Simulation summary

1. orthorhombic magnesium cadmium zinc telluride (Mg2CdZnTe4) (Pmm2), +3.38% shear deformation between [010] and [100]: MN12-SX calculated bandgap energy 2.32 eV